[HSE06@PBE] KNaTe in Pnma, (001) surface, 4.6 Å film: calculated E_gap = 2.48 eV